DFT results

| Compound | Space group | Functional | Result |
|---|---|---|---|
| BaSrHf₂O₆ | Cmcm, no. 63 | MACE-MPA-0+D3(BJ) (machine-learned potential) | G_VRH 91.88 GPa; polycrystalline Young's modulus (Hill) 231.5 GPa; Hill-averaged Poisson ratio 0.260; longitudinal wave speed cL in a polycrystal 5.977 km/s; speed of sound (shear waves, polycrystal) 3.404 km/s; elastic-constant Debye temperature TD 465.2 K |
| Ta2WMo2 | Fmmm | PET-OMat-S (machine-learned potential) | G_VRH 79.70 GPa; polycrystalline Young's modulus (Hill) 214.7 GPa; Hill-averaged Poisson ratio 0.346; longitudinal wave speed cL in a polycrystal 4.816 km/s; speed of sound (shear waves, polycrystal) 2.334 km/s; elastic-constant Debye temperature TD 305.2 K |
| GaAl₃PSb₂As | Pm, no. 6 | PET-OMAD-S (machine-learned potential) | G_VRH 31.92 GPa; polycrystalline Young's modulus (Hill) 81.49 GPa; highest Gamma-point phonon wavenumber of the calculated cell 393.4 1/cm; E_mix (ref. GaAl₃PAs₃ and GaAl₃PSb₃, both Pm) 0.988 meV atom⁻¹; Hill-averaged Poisson ratio 0.277; empirical-model Hv 4.820 GPa |
| MnFeCo | P3m1, no. 156 | SevenNet-0 (machine-learned potential) | G_VRH 76.49 GPa; polycrystalline Young's modulus (Hill) 213.1 GPa; single-crystal elastic constant C11 611.5 GPa; single-crystal elastic constant C12 372.5 GPa; single-crystal elastic constant C13 193.7 GPa; single-crystal elastic constant C33 396.8 GPa |
| Si5Ge3 | P-43m | PBEsol | G_VRH 58.48 GPa; polycrystalline Young's modulus (Hill) 142.5 GPa; single-crystal elastic constant C11 142.8 GPa; single-crystal elastic constant C12 55.20 GPa; single-crystal elastic constant C44 70.97 GPa; Hill-averaged Poisson ratio 0.218 |
| BaPbS2O6 | P21/m | SevenNet-l3i5 (machine-learned potential) | G_VRH 16.24 GPa; polycrystalline Young's modulus (Hill) 41.97 GPa; highest Gamma-point phonon wavenumber of the calculated cell 952.0 1/cm; E_mix (ref. PbSO₃ and BaSO₃, both Pnma) -5.818 meV atom⁻¹; Hill-averaged Poisson ratio 0.292; longitudinal wave speed cL in a polycrystal 3.307 km/s |
| Ti3Co3SiGe2 | P-6 | MACE-MPA-0 (machine-learned potential) | G_VRH 71.85 GPa; polycrystalline Young's modulus (Hill) 190.3 GPa; highest Gamma-point phonon wavenumber of the calculated cell 408.6 1/cm; E_mix (ref. TiCoGe and TiCoSi, both P6̄2m) 6.986 meV atom⁻¹; Hill-averaged Poisson ratio 0.324; longitudinal wave speed cL in a polycrystal 6.410 km/s |
| AlGaSb₂ | P4̄m2, no. 115 | PBE | G_VRH 29.35 GPa; polycrystalline Young's modulus (Hill) 73.21 GPa; E_mix (ref. GaSb and AlSb, both F4̄3m) 3.169 meV atom⁻¹; Hill-averaged Poisson ratio 0.247; longitudinal wave speed cL in a polycrystal 4.306 km/s; speed of sound (shear waves, polycrystal) 2.496 km/s |
| In₅NAs₄ | R3m, no. 160 | PET-MAD-S 1.6 (machine-learned potential) | G_VRH 25.04 GPa; polycrystalline Young's modulus (Hill) 66.26 GPa; single-crystal elastic constant C11 95.05 GPa; single-crystal elastic constant C12 46.95 GPa; single-crystal elastic constant C13 38.27 GPa; single-crystal elastic constant C33 126.7 GPa |
| BiBr3 | C2/m | PBE+D3(BJ) | G_VRH 5.30 GPa; polycrystalline Young's modulus (Hill) 13.64 GPa; Hill-averaged Poisson ratio 0.287 |
| chalcopyrite ZnGeAs₂ | - | PBEsol | G_VRH 40.15 GPa; polycrystalline Young's modulus (Hill) 100.7 GPa; single-crystal elastic constant C11 104.7 GPa; single-crystal elastic constant C12 49.70 GPa; single-crystal elastic constant C13 50.08 GPa; single-crystal elastic constant C33 104.3 GPa |
| Li₂CrO₄ | Cmcm, no. 63 | PET-OMAD-S (machine-learned potential) | G_VRH 24.84 GPa; polycrystalline Young's modulus (Hill) 64.59 GPa; highest Gamma-point phonon wavenumber of the calculated cell 953.1 1/cm |
| HgZn₂Te₃ | P3m1, no. 156 | PBEsol | G_VRH 19.44 GPa; polycrystalline Young's modulus (Hill) 51.21 GPa; single-crystal elastic constant C11 75.49 GPa; single-crystal elastic constant C12 32.54 GPa; single-crystal elastic constant C13 29.92 GPa |
| CoNi₂Cu | P4mm, no. 99 | PET-OMat-S (machine-learned potential) | G_VRH 79.87 GPa; polycrystalline Young's modulus (Hill) 209.2 GPa; single-crystal elastic constant C11 324.5 GPa; single-crystal elastic constant C12 82.59 GPa; single-crystal elastic constant C13 149.1 GPa; single-crystal elastic constant C33 241.8 GPa |
| BaSc2B2O7 | R32 | PBE | G_VRH 16.73 GPa; polycrystalline Young's modulus (Hill) 46.42 GPa; single-crystal elastic constant C11 108.9 GPa; single-crystal elastic constant C12 48.64 GPa; single-crystal elastic constant C13 52.49 GPa; single-crystal elastic constant C33 94.80 GPa |
| BaSrZrTiO₆ | F4̄3m, no. 216 | PBE+U | G_VRH 98.46 GPa; polycrystalline Young's modulus (Hill) 243.8 GPa; highest Gamma-point phonon wavenumber of the calculated cell 778.6 1/cm; Hill-averaged Poisson ratio 0.238; longitudinal wave speed cL in a polycrystal 7.198 km/s; speed of sound (shear waves, polycrystal) 4.221 km/s |